boron arsenide (space group No. 216), under uniaxial compression along [111], all other stress components relaxed
functional: DFT-PBEsol
remark: not checked against measurements
ideal compressive strength σ$_c$ (first local maximum in true stress): 81.4 GPa
compressive strain (L$_0$ − L)/L$_0$ at the stress peak: 22 %